crystal, space group, method, D_calc [g/cm³], E_compound − E_competing phases [meV/atom], cohesive energy (E_coh) [eV/atom]
CaMn₃Te₄, Fdd2, r2SCAN+rVV10, 5.65, 64, 3.66